thermal ALD of TiSi2 on Si-terminated C49-TiSi2(021) (axes a < c < b) from Ti(N(CH3)2)2Cl2, then SiH2Cl2, doses: 10 Pa for 2 s then 100 Pa for 10 s, with 5 s purges by a mean-field microkinetic model on RPBE//rev-vdW-DF2 (worse than guessing on published processes) (remark: this model missed its lab check; growth from the precursor alone may be false; the model has no sink for the precursor's carbon, so any that stays limits growth; some by-products' volatility is assumed; no growth of TiSi2; that may be false, as this functional puts deposition too far uphill) -> net Si atom uptake per ALD cycle at 400 °C 0.00 atoms/nm², net Ti atom uptake per ALD cycle at 400 °C 0.00 atoms/nm²
thermal ALD of TiSi on Si-terminated TiSi(210) (axes b < c < a) from TiCpCl3, then SiH4, doses: 10 Pa for 2 s then 100 Pa for 10 s, with 5 s purges by a mean-field microkinetic model on rev-vdW-DF2 (worse than guessing on published processes) (remark: this model missed its lab check; the model has no sink for the precursor's carbon, so any that stays limits growth; some by-products' volatility is assumed; no growth of TiSi, with solid SiC favoured; that may be false, as this functional puts deposition too far uphill) -> net Si atom uptake per ALD cycle at 400 °C 0.018 atoms/nm², net Ti atom uptake per ALD cycle at 400 °C 0.0091 atoms/nm²
thermal ALD of ZrSi2 from the precursor ZrBr4 with SiCl4 as second and H2 as third reactant on Si-terminated ZrSi2(021) (axes c < a < b), doses: 10 Pa for 2 s then 100 Pa for 10 s then 100 Pa for 10 s, with 5 s purges by a mean-field microkinetic model on r²SCAN+rVV10//rev-vdW-DF2 (worse than guessing on published processes) (remark: this model missed its lab check; no growth of ZrSi2; that may be false, as this functional puts deposition too far uphill) -> net Si atom uptake per ALD cycle at 400 °C 0.020 atoms/nm², net Zr atom uptake per ALD cycle at 400 °C 0.00 atoms/nm²
thermal ALD of NiSi on Ni/Si-terminated NiSi(111) from Ni(PF3)4, then Si3H8, doses: 10 Pa for 2 s then 100 Pa for 10 s, with 5 s purges by a mean-field microkinetic model on optB88-vdW//rev-vdW-DF2 (worse than guessing on published processes) (remark: this model missed its lab check; no growth of NiSi; that may be false, as this functional puts deposition too far uphill) -> net Si atom uptake per ALD cycle at 300 °C 0.0091 atoms/nm²
Ti5Si3 grown by thermal ALD on Si/Ti-terminated Ti5Si3(0001) with a Ti(CH3CH(CH3)O)4 → SiHCl3 → H2 cycle, doses: 10 Pa for 2 s then 100 Pa for 10 s then 100 Pa for 10 s, with 5 s purges by a mean-field microkinetic model on RPBE//rev-vdW-DF2 (worse than guessing on published processes) (remark: this model missed its lab check; the model has no sink for the precursor's carbon, so any that stays limits growth; some by-products' volatility is assumed; no growth of Ti5Si3; that may be false, as this functional puts deposition too far uphill) -> net Si atom uptake per ALD cycle at 100 °C 0.00 atoms/nm², net Ti atom uptake per ALD cycle at 100 °C 0.00 atoms/nm²